Formula	System	Method	Remark	Lattice heat conductivity for 1 × 10¹⁷ defects per cubic centimetre at 300 K [W/m·K]	Phonon thermal conductivity at 300 K and a defect density of 1 × 10¹⁸ cm⁻³ [W/m·K]	κ_ph (T = 300 K, n_def = 1 × 10¹⁹ cm⁻³) [W/m·K]	Phonon thermal conductivity at 300 K and a defect density of 1 × 10²⁰ cm⁻³ [W/m·K]
4H-silicon carbide	tantalum-on-carbon substitution, 4H phase, Ta displaced from the quasi-cubic C site into an interstitial-vacancy-like geometry, +3 charge state, without phonon-electron scattering, isotropic average	r²SCAN + T-matrix and Boltzmann transport	this method missed its lab check on dopants that give free carriers; the defect's scattering is probably a little low	420	372	241	93.6